Computed values

HSE06 hybrid DFT run on ordered inverse spinel dizinc stannate (space group P4122), sodium-on-zinc substitution, on the 4a site with 6 O neighbours at a mean 2.12 Å (remark: a lower state may be missing; a charge may not be stable; not checked against measurements) finished: ZPL energy for electron capture by the 0 charge state = 2.78 eV, relaxation energy for electron capture in charge state 0 = 1.15 eV, mean phonon energy of the q → q − 1 electron-capture transition with q = 0 = 48 meV, lower-bound estimate of the Huang–Rhys parameter S for electron trapping in charge state 0 = 24.1, classical activation energy for non-radiative electron capture by a centre of charge 0 = 0.58 eV, peak photon energy emitted if electron capture by the 0 charge state is radiative = 1.63 eV
DD-RSH-CAM run on Si2CN4 (space group Aea2), interstitial Cr (remark: a lower state may be missing; this method missed its lab check on levels) finished: ZPL energy for electron capture by the +2 charge state = 3.90 eV, relaxation energy for electron capture in charge state +2 = 1.09 eV, mean phonon energy of the q → q − 1 electron-capture transition with q = +2 = 95 meV, lower-bound estimate of the Huang–Rhys parameter S for electron trapping in charge state +2 = 11.5, classical activation energy for non-radiative electron capture by a centre of charge +2 = 1.80 eV, peak photon energy emitted if electron capture by the +2 charge state is radiative = 2.81 eV
HSE06 hybrid DFT run on rhombohedral LaAlO3 (space group R-3c), Ru on La's site finished: ZPL energy for electron capture by the 0 charge state = 2.80 eV, relaxation energy for electron capture in charge state 0 = 1.07 eV, mean phonon energy of the q → q − 1 electron-capture transition with q = 0 = 65 meV, lower-bound estimate of the Huang–Rhys parameter S for electron trapping in charge state 0 = 16.5, classical activation energy for non-radiative electron capture by a centre of charge 0 = 0.70 eV, peak photon energy emitted if electron capture by the 0 charge state is radiative = 1.73 eV
HSE06 hybrid DFT run on MgZnO2 (space group Pmc21), Bi on Zn's site, an ordered alloy finished: ZPL energy for electron capture by the +2 charge state = 3.11 eV, relaxation energy for electron capture in charge state +2 = 0.81 eV, mean phonon energy of the q → q − 1 electron-capture transition with q = +2 = 71 meV, lower-bound estimate of the Huang–Rhys parameter S for electron trapping in charge state +2 = 11.4, classical activation energy for non-radiative electron capture by a centre of charge +2 = 1.65 eV, peak photon energy emitted if electron capture by the +2 charge state is radiative = 2.31 eV
HSE06 hybrid DFT run on zinc-blende ZnS (space group F-43m), titanium interstitial (remark: a lower state may be missing; this method missed its lab check on levels) finished: zero-phonon transition energy for hole capture by the q = +1 defect = 1.96 eV, structural relaxation energy after a defect of charge +1 captures a hole = 0.31 eV, mean phonon energy ħω for hole capture at q = +1 = 35 meV, lower-bound estimate of the Huang–Rhys parameter S for hole trapping in charge state +1 = 8.9, classical barrier height E_b for nonradiative h⁺ capture at q = +1 = 2.17 eV, emission peak energy for radiative hole capture in charge state +1 = 1.65 eV
DD-RSH-CAM run on Zn4SeS3 (space group P-43m), Pd on Zn's site, an ordered alloy finished: zero-phonon transition energy for hole capture by the q = -1 defect = 1.85 eV, structural relaxation energy after a defect of charge -1 captures a hole = 0.32 eV, mean phonon energy ħω for hole capture at q = -1 = 30 meV, lower-bound estimate of the Huang–Rhys parameter S for hole trapping in charge state -1 = 10.6, classical barrier height E_b for nonradiative h⁺ capture at q = -1 = 1.85 eV, emission peak energy for radiative hole capture in charge state -1 = 1.54 eV
DD-RSH-CAM run on ordered Mg0.5Zn0.5Se (space group P-4m2), rhodium-on-magnesium substitution, an ordered alloy finished: zero-phonon transition energy for hole capture by the q = -1 defect = 2.73 eV, structural relaxation energy after a defect of charge -1 captures a hole = 0.42 eV, mean phonon energy ħω for hole capture at q = -1 = 22 meV, lower-bound estimate of the Huang–Rhys parameter S for hole trapping in charge state -1 = 19.7, classical barrier height E_b for nonradiative h⁺ capture at q = -1 = 3.12 eV, emission peak energy for radiative hole capture in charge state -1 = 2.30 eV
r2SCAN+rVV10 with HSE06 band edges run on galena (PbS) (space group Fm-3m), Si on S's site (remark: this method missed its lab check on levels) finished: ZPL energy for electron capture by the -1 charge state = 0.65 eV, relaxation energy for electron capture in charge state -1 = 0.18 eV, mean phonon energy of the q → q − 1 electron-capture transition with q = -1 = 15 meV, lower-bound estimate of the Huang–Rhys parameter S for electron trapping in charge state -1 = 11.8, classical activation energy for non-radiative electron capture by a centre of charge -1 = 0.30 eV, emission linewidth at 300 K for electron capture by the -1 charge state = 0.23 eV